Within DFT (r2SCAN), Cs2LiInBi2 in Ibam is found to have a r²SCAN bandgap excluding SOC of 0.59 eV.
NaGaGe2O6 in C2/c was studied in DFT (r2SCAN), where its r²SCAN bandgap excluding SOC equals 3.66 eV.
Within DFT (r2SCAN), YbCsCl3 in Pm-3m is found to have a r²SCAN bandgap excluding SOC of 1.12 eV.
C10H8ClCuN2S in P-1 was studied in DFT (r2SCAN), where its r²SCAN bandgap excluding SOC equals 1.34 eV.